{"formula": "Au2Cu3", "sg": "R-3m", "xc": "RPA@r2SCAN", "ΔE_f [eV per atom]": 0.02}
{"formula": "ordered In1.5Al0.5NAs", "sg": "Pm", "xc": "r2SCAN", "ΔE_f [eV per atom]": -0.20}
{"formula": "NbRh4Al5", "sg": "P4/mmm", "xc": "r2SCAN", "ΔE_f [eV per atom]": -1.01}
{"formula": "GeSiCSn", "sg": "Pmm2", "xc": "LDA", "remark": "doubtful: it includes the strain energy of another functional's geometry", "ΔE_f [eV per atom]": 0.49}
{"formula": "Ca2ZnO3", "sg": "Immm", "xc": "HSE06", "ΔE_f [eV per atom]": -2.42}
{"formula": "BaMgAgGa2", "sg": "F222", "xc": "r2SCAN", "ΔE_f [eV per atom]": -0.34}
{"formula": "MnPt2Pd8", "sg": "C2/m", "case": "FM ordering", "xc": "HSE06", "remark": "doubtful: it includes the strain energy of another functional's geometry", "ΔE_f [eV per atom]": -0.23}
{"formula": "Ir2AlIn", "sg": "P-3m1", "xc": "PBEsol", "ΔE_f [eV per atom]": -0.44}
{"formula": "Rh3Co4Ti", "sg": "Pmm2", "xc": "r2SCAN", "remark": "doubtful", "ΔE_f [eV per atom]": -0.10}
{"formula": "Pb4ZnSeTe4", "sg": "Cm", "xc": "PET-MAD-S 1.6 (machine-learned potential)", "ΔE_f [eV per atom]": -0.50}
{"formula": "Ni3AgCu4In4", "sg": "P3m1", "xc": "PBEsol", "ΔE_f [eV per atom]": 0.03}
{"formula": "MoRh6Sn", "sg": "P4/mmm", "xc": "SevenNet-0 (machine-learned potential)", "ΔE_f [eV per atom]": -0.32}
{"formula": "TiNb2WSe8", "sg": "Pmm2", "xc": "LDA", "remark": "doubtful: it includes the strain energy of another functional's geometry", "ΔE_f [eV per atom]": -0.82}
{"formula": "C10H4F2O2S", "sg": "Pnma", "xc": "r2SCAN+D3(BJ)", "ΔE_f [eV per atom]": -0.32}
{"formula": "VSn2TaO8", "sg": "Immm", "xc": "r2SCAN", "ΔE_f [eV per atom]": -2.36}
{"formula": "Fe5Co3", "sg": "I4/mmm", "xc": "HSE06", "ΔE_f [eV per atom]": -0.32}
{"formula": "ScPd8", "sg": "I4/mmm", "xc": "SevenNet-0 (machine-learned potential)", "ΔE_f [eV per atom]": -0.40}
{"formula": "CsLi3Ta4O12", "sg": "Im-3", "xc": "rSCAN", "remark": "doubtful: it includes the strain energy of another functional's geometry", "ΔE_f [eV per atom]": -2.78}
{"formula": "NaCd2InSe4", "sg": "I-42m", "xc": "PBEsol", "ΔE_f [eV per atom]": -0.65}
{"formula": "AgHg2AlSe4", "sg": "I-42m", "xc": "r2SCAN", "ΔE_f [eV per atom]": -0.49}
{"formula": "Ti2W2AgCu5", "sg": "P4mm", "xc": "BLYP", "remark": "doubtful: it includes the strain energy of another functional's geometry", "ΔE_f [eV per atom]": 0.12}
{"formula": "Ru3PdGa4", "sg": "R-3m", "xc": "PBEsol", "ΔE_f [eV per atom]": -0.45}
{"formula": "Hf4SnS5Se5", "sg": "P3m1", "xc": "r2SCAN+rVV10+SOC", "remark": "doubtful: it includes the strain energy of another functional's geometry", "ΔE_f [eV per atom]": -1.46}
{"formula": "Ta3WCN2", "sg": "Imm2", "xc": "PBEsol", "ΔE_f [eV per atom]": -0.78}
{"formula": "ordered LiMg0.5Cd0.5As", "sg": "P-4m2", "xc": "PBEsol+D3(BJ)", "ΔE_f [eV per atom]": -0.59}
{"formula": "BaPrAlO4", "sg": "Cmcm", "xc": "N12", "ΔE_f [eV per atom]": -2.99}
{"formula": "In6S2Se2Te5", "sg": "C2/m", "xc": "TM", "remark": "doubtful: it includes the strain energy of another functional's geometry", "ΔE_f [eV per atom]": -0.40}
{"formula": "NiTiO3", "sg": "R3", "xc": "HSE06", "remark": "doubtful: it includes the strain energy of another functional's geometry", "ΔE_f [eV per atom]": -2.51, "measured": "NiTiO3 (R-3): formation enthalpy -1202.4 kJ/mol (298 K)"}
{"formula": "Cd3Zn4S5Se2", "sg": "R3m", "xc": "MACE-MPA-0 (machine-learned potential)", "ΔE_f [eV per atom]": -0.68}
{"formula": "Li6AsBi", "sg": "P-6m2", "xc": "r2SCAN", "ΔE_f [eV per atom]": -0.70}
{"formula": "LuTaSe4", "sg": "P2/c", "xc": "PBEsol", "ΔE_f [eV per atom]": -1.03}
{"formula": "SrCu3Ge4O12", "sg": "Im-3", "xc": "revTPSS", "remark": "doubtful: it includes the strain energy of another functional's geometry", "ΔE_f [eV per atom]": -1.45}